When ion-pair production in the gas phase (e + AlH₂(AsH₃) → AsH₃⁺ + AlH₂⁻ + e) is calculated with B2GP-PLYP-D3(BJ)//ωB97X-D3(BJ) (remark: not checked against measurements), the thermochemical threshold energy at 0 K is 9.17 eV.
When H₂O on the (111) face of fluorinated bixbyite Y₂O₃ with 3.1 bridging F/nm² (undissociated, 0.52 molecules/nm²) is calculated with r2SCAN+rVV10, the deformation energy of the surface is 0.13 eV, the deformation energy of the adsorbate is 0.03 eV, the interaction energy of the deformed adsorbate and surface is -1.26 eV, the nonlocal dispersion term of the adsorption energy is -0.10 eV, the zero-point energy change on adsorption is 0.10 eV and the highest harmonic wavenumber of the adsorbate is 3835 cm-1.
When an In atom (bonded to 5 O at 2.04 to 2.35 Å) in In₂O₃ in the amorphous phase (melt-quench model no. 1, without defects) is calculated with HSE06 on r2SCAN geometries (remark: such values missed their lab check, which had only other elements; a learned potential made the glass), the quadrupole coupling C_Q of ¹¹⁵In is 323 MHz.
When wurtzite AlN doped with 41.7% Sc on the cation sites ((0001) epitaxial film, biaxial strain of -3%, alloy modelled by one Al₂₈Sc₂₀N₄₈ SQS, spatially uniform P reversal passing through hexagonal BN-like layers) is calculated with r2SCAN (remark: the same calculation in r2SCAN+rVV10 missed its lab check; real films switch at far lower fields), the intrinsic coercive field from the path's steepest slope (forward) is 32.6 MV/cm and the intrinsic coercive field from the path's steepest slope (backward) is 32.7 MV/cm.
We ran DD-RSH-CAM on Ag replacing Si (Ag_{Si}) in beta-silicon nitride and found that its highest stable charge is 1 e and its lowest stable charge is -3 e.
We ran HISS on an As–vacancy defect pair (As_{Si}–V_{O}) in α-quartz silica [P3₂21] (M_tot = 0 μ_B at q = +1, M_tot = 1 μ_B at q = 0, metastable state at q = 0) (remark: from an extrapolated curve; such values missed their lab check) and found that its relaxation energy (charge 0, from the geometry of charge +1) is 4.07 eV.
We ran LC-ωPBE-D3(BJ)/SMD//B3LYP-D4 on the aqueous reaction with reactants HF and TiF₃(NH₂) and products NH₃ and TiF₄ (purely implicit solvation in pure water, undissociated molecules at 1 M) (remark: checked against only a few measurements; the continuum hydrates HF too weakly) and found that its Gibbs energy of reaction at 25 °C is -84.0 kJ/mol.
We ran HSE06 on the Fe interstitial (Feᵢ) in corundum (alumina) (charge -1, spin 1/2, about C1 symmetry, nucleus: Al with 6 O at 1.84 to 1.98 Å and 1 Fe at 2.26 Å, 2.26 Å from the atom with the most spin) (remark: this charge is never the stable one; the isotropic part lacks core polarization) and found that its principal ²⁷Al hyperfine value (smallest in size) is -17.3 MHz, its principal ²⁷Al hyperfine value (middle in size) is -22.3 MHz and its principal ²⁷Al hyperfine value (largest in size) is -23.4 MHz.